2H-NbTe₂ (P6₃/mmc, hexagonal), nanosheet, 2 layers | rVV10 | work function φ 5.23 eV
YTaAl (P4/nmm), (100) surface, 10.1 Å film | r²SCAN+SOC | work function φ 3.54 eV
U2BiN2 (I4/mmm), (101) surface, 7.4 Å film | GGA-PBEsol | work function φ 2.43 eV
orthorhombic Fe2 Pt3(100) surface (Fdd2, orthorhombic), 4.6 Å film | r²SCAN | work function φ 5.26 eV